First-principles data

Within MACE-MPA-0 (machine-learned potential), ordered HgS₀.₅Se₀.₅ (space group I4̄2d) is found to have a bulk elastic modulus of 43 GPa.
Rh₂Cr (space group Immm) was studied in r2SCAN+rVV10 (remark: not the ground state; doubtful), where its average Fermi velocity equals 3.444 10⁵ m/s.